Simulation summary

Calculations on BaCaZn2Ge2 [P-3m1] with r2SCAN yield a volume of 24 A^3/atom.
With r2SCAN, we obtain for Sc4As2PS [P2/m] a volume of 19 A^3/atom.
Calculations on Mn2TiS4 [Imma] with r2SCAN yield a volume of 19 A^3/atom.
Calculations on Mg2Pt5Sb [Pbam] with r2SCAN yield a volume of 16 A^3/atom.
Calculations on Ca2Au2Bi [P4/mbm] with r2SCAN+rVV10 yield a volume of 25 A^3/atom.
Calculations on Ti6IrBi [Pm-3] with r2SCAN yield a volume of 17 A^3/atom.
Calculations on Mg2CuAu4 [I4/mmm] with r2SCAN yield a volume of 18 A^3/atom.
With r2SCAN+rVV10, we obtain for C12H7BrN2O2S [P-1] a volume of 11 A^3/atom.
With r2SCAN, we obtain for Sc5Sn2As [I4/mcm] a volume of 22 A^3/atom.
With r2SCAN, we obtain for Ca3Ni4Sn2 [C2/m] a volume of 20 A^3/atom.
Calculations on KCdNpBr6 [P-31c] with r2SCAN+U yield a volume of 37 A^3/atom.
Calculations on Ti4NiAg [P4/mmm] with r2SCAN yield a volume of 16 A^3/atom.
Calculations on YAu4Zn3 [R-3m] with r2SCAN yield a volume of 18 A^3/atom.
With r2SCAN, we obtain for Ti6RhZn5 [Immm] a volume of 15 A^3/atom.
Calculations on Gd3IO8 [Cmcm] with r2SCAN yield a volume of 13 A^3/atom.
Calculations on ScZr3O [Pm-3m] with r2SCAN yield a volume of 19 A^3/atom.
With r2SCAN, we obtain for CaRh2IrGa4 [R-3m] a volume of 17 A^3/atom.
Calculations on C9H6BrClO [P21/c] with r2SCAN+rVV10 yield a volume of 12 A^3/atom.
With r2SCAN, we obtain for K3Mo2O7Br [P63/mmc] a volume of 19 A^3/atom.
Calculations on BaCuAmS3 [Cmcm] with r2SCAN yield a volume of 24 A^3/atom.
With r2SCAN+rVV10, we obtain for BaTaSe3 [P21/c] a volume of 27 A^3/atom.
With r2SCAN+rVV10, we obtain for Cs4AgBr3 [Cmmm] a volume of 48 A^3/atom.
Calculations on PaMn2Si2C [P4/mmm] with r2SCAN yield a volume of 14 A^3/atom.
With r2SCAN, we obtain for monoclinic Sr2ScSbO6 a volume of 13 A^3/atom.